Computed values

Crystal & Space group & Functional & Remark & Onset of direct absorption at 1 per μm [eV] & Theoretical onset above band gap [eV] & Onset of direct absorption at 10 per μm [eV] & Direct absorption at 589 nm [per μm] & Efficiency of an ideal solar cell 0.5 μm thick by direct absorption [%] \\
\hline
K$_{3}$SeBrF$_{6}$ & P4/mbm, no. 127 & r²SCAN shifted to the HSE06 gap & - & 5.51 & 0.05 & 5.56 & 0.00 & 0.0 \\
BaUO$_{2}$(PO$_{4}$)F & P2$_{1}$/c, no. 14 & r²SCAN shifted to the HSE06 gap & - & 4.32 & 0.05 & 4.52 & 0.00 & 0.0 \\
LiAuI$_{2}$ & R$\bar{3}$m, no. 166 & r²SCAN+rVV10 shifted to the HSE06 gap & - & 3.81 & 0.62 & 4.64 & 0.00 & 0.5 \\
Na$_{3}$NdTb$_{2}$S$_{6}$ & C2/m, no. 12 & r²SCAN shifted to the HSE06 gap & 4f levels left out & 3.85 & 0.71 & 3.91 & 0.00 & 0.2 \\
SrAlF$_{5}$ & P2$_{1}$2$_{1}$2$_{1}$, no. 19 & r²SCAN shifted to the HSE06 gap & - & 10.03 & 0.21 & 10.88 & 0.00 & 0.0 \\
Li$_{2}$BeB$_{2}$O$_{5}$ & C2/c, no. 15 & r²SCAN shifted to the HSE06 gap & - & 7.83 & 0.30 & 8.53 & 0.00 & 0.0 \\
C$_{15}$H$_{12}$N$_{6}$O$_{3}$Zn & P$\bar{1}$, no. 2 & r²SCAN+rVV10 shifted to the HSE06 gap & - & 3.80 & 0.04 & 4.23 & 0.00 & 0.2 \\
CeUO5 & C2/c & r²SCAN shifted to the HSE06 gap with spin–orbit coupling & - & 3.29 & 0.48 & 3.70 & 0.00 & 2.1 \\
Ba$_{2}$CdNpO$_{6}$ & P2$_{1}$/c, no. 14 & r²SCAN shifted to the HSE06 gap & - & 4.21 & 0.53 & 4.72 & 0.00 & 0.0 \\
Cs$_{6}$UO$_{6}$ & R$\bar{3}$, no. 148 & r²SCAN shifted to the HSE06 gap with spin–orbit coupling & - & 4.13 & 0.75 & 4.88 & 0.00 & 0.1 \\
Rb2TlInCl4 & P2/m & r²SCAN+rVV10 shifted to the HSE06 gap & - & 4.03 & 0.30 & 4.50 & 0.00 & 0.1 \\
CsRbHCl & R3m, no. 160 & r²SCAN+rVV10 shifted to the HSE06 gap & - & 4.59 & 0.29 & 4.74 & 0.00 & 0.0 \\
RbGeH2 & C2 & r²SCAN+rVV10 shifted to the HSE06 gap & - & 2.82 & 0.10 & 3.16 & 0.00 & 6.3 \\
NZP (NaZr$_{2}$(PO$_{4}$)$_{3}$) & - & r²SCAN shifted to the HSE06 gap & - & 6.47 & 0.27 & 6.63 & 0.00 & 0.0 \\
Rb$_{3}$Pr$_{2}$SmO$_{6}$ & C2/m, no. 12 & r²SCAN shifted to the HSE06 gap & 4f levels left out & 4.90 & 0.07 & 5.29 & 0.00 & 0.0 \\
CoSb$_{2}$S$_{2}$O$_{4}$F$_{12}$ & P$\bar{1}$, no. 2 & r²SCAN+U+rVV10 shifted to the HSE06 gap & - & 4.39 & 0.01 & 4.51 & 0.00 & 0.0 \\
CdTc2O8 & P-3m1 & r²SCAN+rVV10 shifted to the HSE06 gap & - & 4.74 & 0.03 & 4.76 & 0.00 & 0.0 \\
Ca$_{2}$SiS$_{4}$ & Fddd, no. 70 & r²SCAN shifted to the HSE06 gap & - & 4.29 & 0.56 & 4.99 & 0.00 & 0.0 \\
KNpTaO$_{6}$ & Imma, no. 74 & r²SCAN shifted to the HSE06 gap & - & 3.97 & 0.52 & 4.18 & 0.00 & 0.1 \\
Eu2Mo3O12 & C2/c & r²SCAN shifted to the HSE06 gap & - & 3.14 & 0.01 & 3.20 & 0.00 & 3.2 \\
Y2AgAuO4 & P-6m2 & r²SCAN shifted to the HSE06 gap & - & 3.68 & 0.24 & 3.99 & 0.00 & 0.6 \\
Th$_{2}$Ta$_{2}$O$_{9}$ & C222$_{1}$, no. 20 & r²SCAN shifted to the HSE06 gap & - & 5.22 & 0.27 & 5.53 & 0.00 & 0.0 \\
alpha-GaPO4 & P3121 & r²SCAN shifted to the HSE06 gap & - & 7.60 & 0.92 & 8.09 & 0.00 & 0.0 \\
C12H14BrNO2 & P21 & r²SCAN+rVV10 shifted to the HSE06 gap & - & 4.09 & 0.12 & 4.64 & 0.00 & 0.0 \\
Na$_{2}$B$_{12}$H$_{12}$ & P2$_{1}$/c, no. 14 & r²SCAN shifted to the HSE06 gap & - & 7.42 & 0.66 & 7.68 & 0.00 & 0.0 \\
Sr$_{6}$N$_{3}$HI$_{2}$ & P$\bar{3}$m1, no. 164 & r²SCAN+rVV10 shifted to the HSE06 gap & - & 2.90 & 0.04 & 3.34 & 0.00 & 5.6 \\
C4H22Cl3NdO10 & P-1 & r²SCAN+rVV10 shifted to the HSE06 gap & 4f levels left out & 7.08 & 0.36 & 7.76 & 0.00 & 0.0 \\
EuSnF7 & P21/c & r²SCAN shifted to the HSE06 gap & - & 5.10 & 0.00 & 10.88 & 0.00 & 0.0 \\
C$_{16}$H$_{10}$O$_{6}$ & P2$_{1}$/c, no. 14 & r²SCAN+rVV10 shifted to the HSE06 gap & - & 4.65 & 0.08 & 4.71 & 0.00 & 0.0 \\
Rb$_{2}$NaCo(CN)$_{6}$ & P2$_{1}$/c, no. 14 & r²SCAN shifted to the HSE06 gap & - & 6.94 & 0.07 & 7.72 & 0.00 & 0.0 \\
C$_{6}$H$_{10}$N$_{8}$O$_{12}$Sr & C2/c, no. 15 & r²SCAN+rVV10 shifted to the HSE06 gap & - & 3.03 & 0.05 & 3.15 & 0.00 & 4.1 \\
Na$_{2}$CaMnAl$_{2}$(PO$_{4}$)$_{2}$(OH)$_{2}$F$_{4}$ & P$\bar{1}$, no. 2 & r²SCAN+U shifted to the HSE06 gap & - & 7.25 & 1.20 & 8.74 & 0.00 & 0.0 \\